Within r2SCAN, an O atom (bonded to 3 In; 3.06 Å from the defect) at interstitial H (charge -1; as H on metal; nearest metals Zn at 1.6 Å, In at 2.1 Å, Zn at 2.8 Å, In at 3.0 Å and Ga at 3.3 Å) in glassy InGaZnO₄ (remark: such values missed their lab check; a learned potential made the glass; usually not the lowest form at this charge) is found to have a nuclear quadrupole coupling constant C_Q of ¹⁷O of 4.75 MHz and an electric-field-gradient (EFG) asymmetry η of 0.67.